Relaxed structures from a DFT study of NO adsorbed on Mo(110) precovered with 1.1 PhMe per nm²

They can include metastable forms and reference structures, such as a clean host or a free molecule. Learned potentials proposed many of the starting structures, and made any amorphous part.

A slab (C14H16Mo100NO), relaxed in rev-vdW-DF2 with the first 50 atoms held:
132
Lattice="13.6343 0 0 -4.5448 12.8545 0 0 0 25" pbc="T T F"
Mo 0 0 6
Mo 2.727 0 6
Mo 5.454 0 6
Mo 8.181 0 6
Mo 10.907 0 6
Mo -0.909 2.571 6
Mo 1.818 2.571 6
Mo 4.545 2.571 6
Mo 7.272 2.571 6
Mo 9.998 2.571 6
Mo -1.818 5.142 6
Mo 0.909 5.142 6
Mo 3.636 5.142 6
Mo 6.363 5.142 6
Mo 9.089 5.142 6
Mo -2.727 7.713 6
Mo 0 7.713 6
Mo 2.727 7.713 6
Mo 5.454 7.713 6
Mo 8.181 7.713 6
Mo -3.636 10.284 6
Mo -0.909 10.284 6
Mo 1.818 10.284 6
Mo 4.545 10.284 6
Mo 7.272 10.284 6
Mo 0.909 1.286 8.226
Mo 3.636 1.286 8.226
Mo 6.363 1.286 8.226
Mo 9.089 1.286 8.226
Mo 11.816 1.286 8.226
Mo 0 3.856 8.226
Mo 2.727 3.856 8.226
Mo 5.454 3.856 8.226
Mo 8.181 3.856 8.226
Mo 10.907 3.856 8.226
Mo -0.909 6.427 8.226
Mo 1.818 6.427 8.226
Mo 4.545 6.427 8.226
Mo 7.272 6.427 8.226
Mo 9.999 6.427 8.226
Mo -1.818 8.998 8.226
Mo 0.909 8.998 8.226
Mo 3.636 8.998 8.226
Mo 6.363 8.998 8.226
Mo 9.089 8.998 8.226
Mo -2.727 11.569 8.226
Mo 0 11.569 8.226
Mo 2.727 11.569 8.226
Mo 5.454 11.569 8.226
Mo 8.181 11.569 8.226
Mo 0.002 0.01 10.447
Mo -0.901 2.566 10.445
Mo 1.815 2.577 10.437
Mo 7.273 2.567 10.438
Mo 3.633 5.121 10.424
Mo 9.077 5.142 10.446
Mo -2.722 7.706 10.438
Mo -0.892 10.291 10.448
Mo 7.3 10.316 10.392
Mo 2.722 -0.001 10.466
Mo 8.17 0.001 10.463
Mo 10.898 0.01 10.451
Mo 4.555 2.549 10.454
Mo 9.992 2.587 10.472
Mo 6.37 5.147 10.492
Mo 11.792 5.14 10.463
Mo 0.89 5.157 10.46
Mo -0.003 7.727 10.454
Mo 2.741 7.701 10.469
Mo 5.451 7.707 10.452
Mo 8.181 7.712 10.485
Mo -3.621 10.278 10.464
Mo 1.836 10.268 10.476
Mo 4.562 10.269 10.466
Mo 0.915 12.841 10.456
Mo 0.9 1.294 12.619
Mo 3.574 1.272 12.559
Mo 11.839 1.27 12.589
Mo 0.026 3.829 12.586
Mo 2.725 3.839 12.576
Mo 5.402 3.788 12.621
Mo 10.977 3.847 12.564
Mo 1.85 6.394 12.577
Mo 4.507 6.404 12.645
Mo 7.273 6.428 12.637
Mo 0.937 8.956 12.598
Mo 6.404 9.087 12.614
Mo 9.057 9.059 12.594
Mo 2.75 11.501 12.577
Mo -2.74 11.585 12.583
Mo -0.006 11.56 12.573
Mo 5.463 11.575 12.569
Mo 8.207 11.578 12.589
Mo 6.368 1.25 12.724
Mo 9.104 1.278 12.652
Mo 8.171 3.865 12.699
Mo 10.008 6.449 12.671
Mo -1.805 8.99 12.683
Mo 3.602 8.981 12.712
Mo -0.894 6.409 12.754
N 5.2 8.115 13.867
O 5.726 6.803 14.265
C 10.266 8.254 14.615
C 6.619 3.833 14.75
C 7.869 1.245 14.752
C 8.681 2.46 14.773
C 5.813 2.612 14.75
C 11.242 5.986 14.831
C 10.075 6.826 14.849
C -0.915 7.986 14.816
C 6.43 1.313 14.934
C 8.05 3.746 14.916
C -1.033 6.527 14.927
C -2.064 8.853 14.864
H 9.394 8.895 14.877
H 8.341 0.327 15.12
H 9.707 2.373 15.145
H 4.785 2.698 15.116
H 6.142 4.753 15.102
H 11.13 4.952 15.186
H 0.041 8.406 15.159
H -1.989 9.834 15.336
H 8.577 4.543 15.44
H 9.164 6.493 15.35
H 4.66 0.252 15.583
H -0.054 4.707 15.593
H 0.999 6.139 15.585
H 1.603 12.126 15.593
C 5.743 0.278 15.789
C -0.028 5.793 15.787
H 5.885 0.504 16.862
H -0.242 5.957 16.86

A slab (C14H16Mo100NO), relaxed in rev-vdW-DF2 with the first 50 atoms held:
132
Lattice="13.6343 0 0 -4.5448 12.8545 0 0 0 25" pbc="T T F"
Mo 0 0 6
Mo 2.727 0 6
Mo 5.454 0 6
Mo 8.181 0 6
Mo 10.907 0 6
Mo -0.909 2.571 6
Mo 1.818 2.571 6
Mo 4.545 2.571 6
Mo 7.272 2.571 6
Mo 9.998 2.571 6
Mo -1.818 5.142 6
Mo 0.909 5.142 6
Mo 3.636 5.142 6
Mo 6.363 5.142 6
Mo 9.089 5.142 6
Mo -2.727 7.713 6
Mo 0 7.713 6
Mo 2.727 7.713 6
Mo 5.454 7.713 6
Mo 8.181 7.713 6
Mo -3.636 10.284 6
Mo -0.909 10.284 6
Mo 1.818 10.284 6
Mo 4.545 10.284 6
Mo 7.272 10.284 6
Mo 0.909 1.286 8.226
Mo 3.636 1.286 8.226
Mo 6.363 1.286 8.226
Mo 9.089 1.286 8.226
Mo 11.816 1.286 8.226
Mo 0 3.856 8.226
Mo 2.727 3.856 8.226
Mo 5.454 3.856 8.226
Mo 8.181 3.856 8.226
Mo 10.907 3.856 8.226
Mo -0.909 6.427 8.226
Mo 1.818 6.427 8.226
Mo 4.545 6.427 8.226
Mo 7.272 6.427 8.226
Mo 9.999 6.427 8.226
Mo -1.818 8.998 8.226
Mo 0.909 8.998 8.226
Mo 3.636 8.998 8.226
Mo 6.363 8.998 8.226
Mo 9.089 8.998 8.226
Mo -2.727 11.569 8.226
Mo 0 11.569 8.226
Mo 2.727 11.569 8.226
Mo 5.454 11.569 8.226
Mo 8.181 11.569 8.226
Mo 2.698 -0.001 10.449
Mo 1.824 2.568 10.439
Mo 3.647 5.13 10.44
Mo 9.107 5.15 10.42
Mo 11.814 5.143 10.443
Mo 5.448 7.716 10.434
Mo -0.911 10.273 10.445
Mo 4.564 10.288 10.45
Mo 0.858 12.837 10.409
Mo 9.078 12.846 10.448
Mo 8.162 0.01 10.468
Mo 10.893 0.011 10.473
Mo -0.903 2.568 10.47
Mo 4.548 2.582 10.474
Mo 7.274 2.574 10.457
Mo 9.99 2.573 10.471
Mo 0.925 5.14 10.478
Mo 6.363 5.136 10.487
Mo -2.726 7.712 10.454
Mo -0.002 7.715 10.452
Mo 2.739 7.69 10.454
Mo 8.174 7.727 10.463
Mo -3.633 10.28 10.472
Mo 1.843 10.267 10.461
Mo 7.271 10.3 10.453
Mo 6.329 1.198 12.605
Mo 11.793 1.294 12.594
Mo -0.042 3.899 12.604
Mo 8.223 3.89 12.645
Mo 10.903 3.866 12.596
Mo -0.917 6.43 12.602
Mo 10.007 6.438 12.586
Mo 1.793 6.461 12.578
Mo 7.338 6.456 12.567
Mo -1.813 8.99 12.617
Mo 0.875 9.006 12.585
Mo 9.126 9.013 12.587
Mo -0.006 11.543 12.56
Mo -2.709 11.56 12.59
Mo 2.712 11.562 12.569
Mo 5.418 11.596 12.597
Mo 8.175 11.568 12.573
Mo 0.91 1.291 12.68
Mo 3.647 1.255 12.738
Mo 9.123 1.307 12.709
Mo 2.744 3.826 12.673
Mo 5.478 3.867 12.654
Mo 4.549 6.44 12.666
Mo 6.342 9.001 12.688
Mo 3.621 9.01 12.751
N 7.542 2.13 13.88
O 7.032 3.472 14.268
C 1.141 3.048 14.61
C 6.158 7.265 14.62
C 2.144 0.793 14.831
C 3.597 2.808 14.835
C 4.864 6.618 14.845
C 3.692 7.454 14.819
C 5.105 9.497 14.826
C 3.495 1.35 14.93
C 0.971 1.621 14.861
H 0.262 3.68 14.874
C 2.443 3.666 14.852
H 7.046 6.652 14.886
C 6.295 8.692 14.874
C 3.762 8.915 14.925
H 4.546 3.228 15.19
H 2.748 7.012 15.166
H 5.191 10.538 15.168
H -2.509 12.61 15.175
H 0.056 1.251 15.327
H 7.201 9.084 15.339
H 2.498 4.636 15.35
H 4.827 5.652 15.354
H 5.525 0.987 15.616
H 1.72 9.245 15.584
H 2.731 10.707 15.583
H -0.049 12.389 15.574
C 4.503 0.617 15.79
C 2.736 9.622 15.783
H 4.264 0.753 16.862
H 2.957 9.472 16.857

A slab (C14H16Mo100NO), relaxed in rev-vdW-DF2 with the first 50 atoms held:
132
Lattice="13.6343 0 0 -4.5448 12.8545 0 0 0 25" pbc="T T F"
Mo 0 0 6
Mo 2.727 0 6
Mo 5.454 0 6
Mo 8.181 0 6
Mo 10.907 0 6
Mo -0.909 2.571 6
Mo 1.818 2.571 6
Mo 4.545 2.571 6
Mo 7.272 2.571 6
Mo 9.998 2.571 6
Mo -1.818 5.142 6
Mo 0.909 5.142 6
Mo 3.636 5.142 6
Mo 6.363 5.142 6
Mo 9.089 5.142 6
Mo -2.727 7.713 6
Mo 0 7.713 6
Mo 2.727 7.713 6
Mo 5.454 7.713 6
Mo 8.181 7.713 6
Mo -3.636 10.284 6
Mo -0.909 10.284 6
Mo 1.818 10.284 6
Mo 4.545 10.284 6
Mo 7.272 10.284 6
Mo 0.909 1.286 8.226
Mo 3.636 1.286 8.226
Mo 6.363 1.286 8.226
Mo 9.089 1.286 8.226
Mo 11.816 1.286 8.226
Mo 0 3.856 8.226
Mo 2.727 3.856 8.226
Mo 5.454 3.856 8.226
Mo 8.181 3.856 8.226
Mo 10.907 3.856 8.226
Mo -0.909 6.427 8.226
Mo 1.818 6.427 8.226
Mo 4.545 6.427 8.226
Mo 7.272 6.427 8.226
Mo 9.999 6.427 8.226
Mo -1.818 8.998 8.226
Mo 0.909 8.998 8.226
Mo 3.636 8.998 8.226
Mo 6.363 8.998 8.226
Mo 9.089 8.998 8.226
Mo -2.727 11.569 8.226
Mo 0 11.569 8.226
Mo 2.727 11.569 8.226
Mo 5.454 11.569 8.226
Mo 8.181 11.569 8.226
Mo 5.438 0.023 10.45
Mo 12.707 2.528 10.4
Mo 9.097 5.144 10.448
Mo 2.741 7.727 10.407
Mo -3.631 10.268 10.442
Mo 4.552 10.284 10.433
Mo 6.366 12.846 10.438
Mo -1.813 12.853 10.445
Mo 1.82 2.568 10.494
Mo 4.539 2.577 10.45
Mo 7.27 2.561 10.459
Mo 9.99 2.568 10.461
Mo -1.805 5.135 10.48
Mo 0.915 5.144 10.452
Mo 3.63 5.148 10.49
Mo 6.372 5.128 10.456
Mo -2.707 7.707 10.462
Mo 0.013 7.707 10.472
Mo 5.447 7.712 10.458
Mo 8.175 7.722 10.473
Mo -0.921 10.287 10.453
Mo 1.808 10.292 10.467
Mo 7.271 10.297 10.457
Mo -4.531 12.834 10.476
Mo 3.642 12.847 10.461
Mo 0.858 1.319 12.604
Mo 6.382 1.286 12.589
Mo 9.095 1.295 12.588
Mo 11.807 1.27 12.564
Mo -0.051 3.787 12.616
Mo 5.446 3.859 12.59
Mo 8.179 3.861 12.606
Mo 10.891 3.853 12.582
Mo 4.626 6.44 12.569
Mo 7.327 6.381 12.596
Mo 10.028 6.417 12.613
Mo 1.825 6.479 12.618
Mo -1.788 8.98 12.601
Mo 0.929 8.973 12.561
Mo 9.117 8.976 12.573
Mo 8.193 11.549 12.577
Mo 2.706 11.602 12.577
Mo 3.619 1.277 12.715
Mo 2.786 3.897 12.682
Mo -0.924 6.459 12.712
Mo 3.659 8.982 12.656
Mo 6.404 8.986 12.747
Mo 5.449 11.543 12.687
Mo -2.709 11.556 12.683
Mo 0.03 11.554 12.748
N 0.445 5.268 13.847
O 1.858 5.246 14.274
C 2.067 0.508 14.598
C 3.865 10.75 14.607
C 4.503 0.274 14.849
C 4.875 8.495 14.812
C 3.697 9.318 14.841
C 6.318 10.518 14.829
H 1.184 1.138 14.864
C 3.358 1.15 14.899
C 6.226 9.057 14.924
C -1.502 11.101 14.883
H 2.987 11.383 14.864
C 5.16 11.369 14.866
C -0.17 11.678 14.927
C -2.664 11.933 14.866
H 5.457 0.693 15.195
H 4.769 7.456 15.156
H -1.606 10.067 15.231
H 7.265 10.951 15.178
H 2.788 8.937 15.311
H -3.586 11.585 15.336
H 5.218 12.347 15.347
H 0.624 11.108 15.418
H 2.598 3.089 15.523
H 7.225 7.247 15.583
H 8.257 8.691 15.597
H 4.364 2.9 15.682
C 3.4 2.376 15.777
C 7.233 8.33 15.787
H 3.27 2.089 16.838
H 7.006 8.48 16.86

A slab (C14H16Mo100NO), relaxed in rev-vdW-DF2 with the first 50 atoms held:
132
Lattice="13.6343 0 0 -4.5448 12.8545 0 0 0 25" pbc="T T F"
Mo 0 0 6
Mo 2.727 0 6
Mo 5.454 0 6
Mo 8.181 0 6
Mo 10.907 0 6
Mo -0.909 2.571 6
Mo 1.818 2.571 6
Mo 4.545 2.571 6
Mo 7.272 2.571 6
Mo 9.998 2.571 6
Mo -1.818 5.142 6
Mo 0.909 5.142 6
Mo 3.636 5.142 6
Mo 6.363 5.142 6
Mo 9.089 5.142 6
Mo -2.727 7.713 6
Mo 0 7.713 6
Mo 2.727 7.713 6
Mo 5.454 7.713 6
Mo 8.181 7.713 6
Mo -3.636 10.284 6
Mo -0.909 10.284 6
Mo 1.818 10.284 6
Mo 4.545 10.284 6
Mo 7.272 10.284 6
Mo 0.909 1.286 8.226
Mo 3.636 1.286 8.226
Mo 6.363 1.286 8.226
Mo 9.089 1.286 8.226
Mo 11.816 1.286 8.226
Mo 0 3.856 8.226
Mo 2.727 3.856 8.226
Mo 5.454 3.856 8.226
Mo 8.181 3.856 8.226
Mo 10.907 3.856 8.226
Mo -0.909 6.427 8.226
Mo 1.818 6.427 8.226
Mo 4.545 6.427 8.226
Mo 7.272 6.427 8.226
Mo 9.999 6.427 8.226
Mo -1.818 8.998 8.226
Mo 0.909 8.998 8.226
Mo 3.636 8.998 8.226
Mo 6.363 8.998 8.226
Mo 9.089 8.998 8.226
Mo -2.727 11.569 8.226
Mo 0 11.569 8.226
Mo 2.727 11.569 8.226
Mo 5.454 11.569 8.226
Mo 8.181 11.569 8.226
Mo -0.87 2.602 10.409
Mo 0.923 5.144 10.434
Mo 9.083 5.133 10.431
Mo -2.728 7.722 10.438
Mo 2.72 7.702 10.439
Mo -0.921 10.293 10.434
Mo 4.532 10.272 10.408
Mo 13.621 0.008 10.474
Mo 1.837 2.571 10.468
Mo 4.556 2.567 10.456
Mo 7.285 2.569 10.456
Mo 10.017 2.562 10.485
Mo 3.625 5.145 10.458
Mo 6.352 5.156 10.474
Mo 11.808 5.154 10.466
Mo -0.002 7.716 10.479
Mo 5.446 7.724 10.455
Mo 8.194 7.695 10.455
Mo -3.633 10.29 10.466
Mo 1.82 10.277 10.461
Mo 7.277 10.272 10.493
Mo 6.361 12.844 10.452
Mo -1.83 12.851 10.466
Mo 0.904 12.853 10.455
Mo 3.638 12.853 10.478
Mo 0.917 1.296 12.606
Mo 3.661 1.277 12.601
Mo 6.373 1.284 12.621
Mo 11.879 1.353 12.62
Mo 2.747 3.84 12.584
Mo 5.481 3.821 12.584
Mo 8.189 3.832 12.586
Mo 0.016 3.859 12.565
Mo 10.91 3.854 12.575
Mo -0.866 6.379 12.583
Mo 7.296 6.412 12.584
Mo 6.341 8.935 12.558
Mo 0.865 9.054 12.581
Mo -2.756 11.584 12.591
Mo -0.007 11.578 12.582
Mo 2.719 11.582 12.587
Mo 5.403 11.553 12.603
Mo 9.049 1.274 12.703
Mo 1.843 6.441 12.702
Mo 4.569 6.394 12.74
Mo 10.008 6.438 12.685
Mo -1.844 8.996 12.697
Mo 3.631 8.998 12.661
Mo 8.159 11.55 12.682
Mo 9.047 9.032 12.752
N 10.634 0.411 13.856
O 6.582 11.927 14.259
C -2.096 7.173 14.589
C 2.107 8.274 14.582
C 9.095 7.371 14.818
C 4.551 8.079 14.792
H 1.228 8.907 14.845
C 3.393 8.939 14.848
C 3.119 6.037 14.914
H -1.215 6.543 14.851
C 10.254 6.511 14.867
C 4.441 6.627 14.922
C 1.941 6.848 14.881
C -1.929 8.602 14.877
C 9.204 8.823 14.937
C -3.107 9.413 14.91
H 5.505 8.52 15.122
H 8.144 6.931 15.154
H 3.03 5.007 15.273
H -3.016 10.446 15.265
H 2.644 10.921 15.323
H 11.015 4.539 15.356
H 5.253 6.078 15.405
H 1.039 6.493 15.381
H -1.026 8.96 15.375
H 8.4 9.375 15.428
H 9.257 4.727 15.585
H 4.402 10.72 15.565
C 10.226 5.242 15.681
C 3.429 10.213 15.654
H 3.247 10.002 16.725
H 10.398 5.461 16.752
